Computed values

4H-silicon carbide (P6<sub>3</sub>mc), Mo<sub>i</sub>, 4H polytype, charge +1, spin 1/2, about C3v symmetry, nucleus: Mo with 6 Si at 2.19 to 2.57 Å and 6 C at 2.19 to 2.31 Å, part of the defect and with the most spin by DD-PBE0 on HSE06 geometries (remark: transition-metal guests' couplings missed their lab check; the orbital term is left out, and may be large) -> isotropic ⁹⁵Mo hyperfine coupling a 54.2 MHz, axial ⁹⁵Mo hyperfine coupling b (A∥ = a + 2b) -18.8 MHz
bixbyite indium oxide, F<sub>i</sub>–Mo<sub>In</sub>, charge 0, spin 1, on the In site with 6 O at a mean 2.19 Å, about C1 symmetry, nucleus: Mo with 6 O at 1.96 to 2.17 Å and 1 F at 2.07 Å, part of the defect and with the most spin by PBEsol on HSE06 geometries (remark: transition-metal guests' couplings missed their lab check; the orbital term is left out, and may be large) -> isotropic ⁹⁵Mo hyperfine coupling a 54.5 MHz, axial ⁹⁵Mo hyperfine coupling b (A∥ = a + 2b) -9.14 MHz